1. F4MnNi [Cmmm, #65], -2.4% uniaxial strain along [100], other dimensions held: PBE+U max. atomic spin moment ms 4.682 Bohr magnetons
2. Bi2EuPt2 [P4/nmm, #129]: PBE+U max. atomic spin moment ms 6.750 Bohr magnetons